Simulation summary

An O atom (bonded to 2 In and 1 Ga; 3.43 Å from the defect) at interstitial H (charge -1; as a hydroxyl; nearest metals Zn at 2.3 Å, Ga at 2.5 Å, Zn at 2.8 Å, Ga at 2.9 Å and Ga at 3.2 Å) in non-crystalline InGaZnO$_{4}$ was studied in LAK on r2SCAN geometries (remark: such values missed their lab check; a learned potential made the glass; it may ionize in a larger cell; metals trap two of the electrons, and in HSE06 such forms are almost never as stable as charge +1; includes a lasting rearrangement of the glass), where its NQCC C_Q for ¹⁷O equals 3.29 MHz.